Calculated properties

[r2SCAN+rVV10] CsAgTe₃ (C2/c): shear modulus G = 7 GPa, modulus of elasticity in tension = 18 GPa